First-principles data

- Ag_6 on single-layer MoSe2, before reaction with the surface: r2SCAN+rVV10 (remark: this method missed its lab check; the flat form isn't level) flat-lying to heaped or upright conversion energy -0.28 eV
- Pt_4 cluster on the clean NiAl(110) surface, before reaction with the surface: RPBE (remark: the same calculation in r2SCAN+rVV10 missed its lab check; a larger cell may hold a lower, longer shape) flat-lying to heaped or upright conversion energy 1.12 eV
- a 3-atom Co cluster on α-cristobalite SiO2(101) with 4.9 NH2 per nm², unreacted with the surface: PBEsol (remark: the same calculation in r2SCAN+rVV10 missed its lab check; may include a change of the surface itself; the surface is metastable, as it has a lower form; the flat form isn't level) flat-lying to heaped or upright conversion energy -0.14 eV
- Sn_4 cluster on clean Si-Co-Si-trilayer-terminated CoSi2(111), before reaction with the surface: r2SCAN+rVV10 (remark: this method missed its lab check) flat-lying to heaped or upright conversion energy 0.69 eV
- Ag_4 cluster on the clean RuO2(110) surface, before reaction with the surface: PBEsol (remark: the same calculation in r2SCAN+rVV10 missed its lab check; the slab's magnetism may be an artefact) flat-lying to heaped or upright conversion energy 0.37 eV
- 3-atom Re cluster on β-Si3N4(10-10) with 4.5 NH2 and 4.5 NH per nm², before reaction with the surface: rev-vdW-DF2 (remark: the same calculation in r2SCAN+rVV10 missed its lab check; may include a change of the surface itself; rests on an intact structure that is metastable against reacting with the surface; the program warned about an electronic state; the flat form isn't level) flat-lying to heaped or upright conversion energy -0.04 eV
- a 5-atom Sn cluster on monolayer MoTe2, unreacted with the surface: r2SCAN+rVV10 (remark: this method missed its lab check) flat-lying to heaped or upright conversion energy -0.74 eV
- graphene-supported W_6 cluster, before reaction with the surface: rev-vdW-DF2 (remark: the same calculation in r2SCAN+rVV10 missed its lab check) flat-lying to heaped or upright conversion energy -3.51 eV
- cluster of 3 Pd atoms on the clean rutile TiO2(110) surface, before reaction with the surface: PBEsol (remark: the same calculation in r2SCAN+rVV10 missed its lab check; depends on the slab's thickness) flat-lying to heaped or upright conversion energy 0.25 eV
- Sb cluster of 3 atoms on the hydroxylated α-Al2O3(0001) surface, with 15.3 bridging OH per nm², before reaction with the surface: rev-vdW-DF2 (remark: the same calculation in r2SCAN+rVV10 missed its lab check; the flat form isn't level) flat-lying to heaped or upright conversion energy 0.49 eV
- In_5 cluster on the clean InP(110) surface, before reaction with the surface: rev-vdW-DF2 (remark: the same calculation in r2SCAN+rVV10 missed its lab check; the flat form isn't level) flat-lying to heaped or upright conversion energy 0.51 eV
- a 3-atom Zn cluster on Cu(111), unreacted with the surface: r2SCAN+rVV10 (remark: this method missed its lab check; the heaped form may be barely stable, or a saddle) flat-lying to heaped or upright conversion energy 1.22 eV
- Sb_5/4H-SiC(0001) with each topmost Si atom capped by one H, before reaction with the surface: r2SCAN+rVV10 (remark: this method missed its lab check) flat-lying to heaped or upright conversion energy -0.98 eV
- Ta_6 cluster on the clean RuAl(110) surface, before reaction with the surface: PBEsol (remark: the same calculation in r2SCAN+rVV10 missed its lab check) flat-lying to heaped or upright conversion energy 0.52 eV
- a 5-atom Zn cluster on bare TaC(100), unreacted with the surface: r2SCAN+rVV10 (remark: this method missed its lab check; a larger cell may hold a lower, longer shape) flat-lying to heaped or upright conversion energy -0.19 eV
- Mg_6 cluster on the clean MgO(100) surface, before reaction with the surface: HSE06+D3(BJ)//r2SCAN+rVV10 (remark: the same calculation in r2SCAN+rVV10 missed its lab check; a larger cell may hold a lower, longer shape; the program warned about an electronic state) flat-lying to heaped or upright conversion energy 0.37 eV
- Ir_6 cluster on the clean m-ZrO2(-111) surface, before reaction with the surface: PBEsol (remark: the same calculation in r2SCAN+rVV10 missed its lab check) flat-lying to heaped or upright conversion energy -0.40 eV
- a 4-atom Nb cluster on bare GaAs(110), unreacted with the surface: PBEsol (remark: the same calculation in r2SCAN+rVV10 missed its lab check; a much lower form counts as reacted only by a slightly stretched bond; a larger cell may hold a lower, longer shape; rests on an intact structure that is metastable against reacting with the surface; the flat form isn't level) flat-lying to heaped or upright conversion energy 0.80 eV
- a 3-atom Zn cluster on bare TiC(100), unreacted with the surface: PBEsol (remark: the same calculation in r2SCAN+rVV10 missed its lab check) flat-lying to heaped or upright conversion energy 0.33 eV
- Zn_5 cluster on the clean TiN(100) surface, before reaction with the surface: PBEsol (remark: the same calculation in r2SCAN+rVV10 missed its lab check; a larger cell may hold a lower, longer shape) flat-lying to heaped or upright conversion energy -0.05 eV
- Ta_4 cluster on the clean ZrN(100) surface, before reaction with the surface: r2SCAN+rVV10 (remark: this method missed its lab check; the program warned about an electronic state) flat-lying to heaped or upright conversion energy 3.04 eV
- supported In_2 cluster on θ-TaN(0001) terminated by a complete NH layer at the next N positions, before reaction with the surface: PBEsol (remark: the same calculation in r2SCAN+rVV10 missed its lab check; an idealized termination) flat-lying to heaped or upright conversion energy 0.79 eV